Calculated properties

Compound, Symmetry, Functional, Mean Bader atomic volume of magnesium [Å³], Mean Bader atomic volume of palladium [Å³], Mean Bader atomic volume of gallium [Å³]
Mg3Pd2Ga7, R-3m, r²SCAN, 7.3, 21.7, 20.5